Simulation summary

interfacial diffusion of Cu along the N-terminated Rh(111)–TiN(111) coincidence boundary, 16:13 coincidence cell, rotation angle 13.9°, TiN strained by -0.4% and -0.4%
functional: PBEsol
remark: the same calculation in r2SCAN missed its lab check; an idealized interface
E_seg relative to the most stable bulk Rh site (negative = bound): -0.48 eV

intergranular diffusion of Pt along the Σ5 (210)[001] symmetrical tilt boundary in fcc Rh
functional: RPBE
remark: the same calculation in r2SCAN missed its lab check
E_seg relative to the most stable bulk Rh site (negative = bound): -0.25 eV

Cu diffusion along the coincidence interface of Rh(111) with Si-terminated 3C-SiC(111), 4:3 coincidence cell, rotation angle 30°, SiC strained by 0.7% and 0.7%
functional: r2SCAN
remark: this method missed its lab check; an idealized interface; may depend on the cell's width
E_seg relative to the most stable bulk Rh site (negative = bound): -0.23 eV

P diffusion along the coherent interface of Rh(111) with Ru(0001), coincidence lattice with 1:1 surface cells, θ = 0°, ε(Ru) = -0.6%, -0.6%
functional: r2SCAN
remark: this method missed its lab check; an idealized interface
E_seg relative to the most stable bulk Rh site (negative = bound): -0.03 eV

diffusion of Ga along the Rh(111)–α-Al₂O₃(0001) coincidence boundary, Al₂O₃ being Al-terminated, 3:1 coincidence cell, rotation angle 30°, Al₂O₃ strained by -2.2% and -2.2%
functional: r2SCAN
remark: this method missed its lab check; an idealized interface; the cell's two interfaces act on each other across the thin layer
E_seg relative to the most stable bulk Rh site (negative = bound): -0.34 eV